| Compound | Space group | System | Theory | Remark | Result |
|---|---|---|---|---|---|
| Sn₄HgPt₂ | R3̄m | - | r²SCAN | - | cell volume per atom 23.4 Å3/atom |
| In₈B₂AsPSb₈ | C222 | - | r²SCAN | - | cell volume per atom 29.8 Å3/atom |
| ZnRuBa₂O₆ | Fm3̄m | - | BEEF-vdW | not the ground state | density of electronic states g(E) within roughly 0.2 eV on either side of the Fermi level 0.522 states/eV per atom; degree of spin polarisation around EF 98.92 %; max. atomic spin moment ms 1.277 μ_B |
| TaP | I4₁md | biaxially strained by +3% in the (100) plane | r²SCAN | - | cell volume per atom 16.3 Å3/atom |